DFT results

- WO3 (tungsten oxide) (Cmcm, no. 63), +2.4% biaxial strain in the (010) plane, other dimensions held: DFT (PBE) average nearest-neighbor distance ⟨dNN⟩ 1.835 Å, minimum first-shell coordination distance d_min of O 1.797 Å, distance from oxygen to the furthest atom in its first coordination sphere 1.950 Å